First-principles data

revPBE run on zirconium(IV) oxide (ZrO2) (C2/m, no. 12) (remark: doubtful: it includes the strain energy of another functional's geometry) finished: formation enthalpy = -3.26 eV atom⁻¹; vs expt.: ZrO2 (phase not stated): formation enthalpy = -1100.8 kJ/mol (298 K)
PET-OMat-S (machine-learned potential) run on Nb3Ta3CP5 (R32, no. 155) finished: formation enthalpy = -0.41 eV atom⁻¹
optB86b-vdW run on molybdenum rhenium sulfide MoReS4 (Cm, no. 8) (remark: doubtful: it includes the strain energy of another functional's geometry) finished: formation enthalpy = -0.75 eV atom⁻¹
SCAN run on Ag2La6SiGeS14 (P3, no. 143) finished: formation enthalpy = -1.83 eV atom⁻¹
GGA-PBE run on yttrium scandium nitride Y2Sc3N5 (C2/m, no. 12) (remark: doubtful: it includes the strain energy of another functional's geometry) finished: formation enthalpy = -1.77 eV atom⁻¹
GGA-PBEsol run on Hg2SSe (P3m1) finished: formation enthalpy = -0.18 eV atom⁻¹
GGA-PBE run on lead zinc selenide PbZnSe2 (R3m, no. 160) (remark: doubtful: it includes the strain energy of another functional's geometry) finished: formation enthalpy = -0.42 eV atom⁻¹
PW91 run on alpha-quartz silicon(IV) oxide (P3121, no. 152) (remark: doubtful: it includes the strain energy of another functional's geometry) finished: formation enthalpy = -2.74 eV atom⁻¹; vs expt.: formation enthalpy = -3.1471 eV/atom (alpha, 298 K)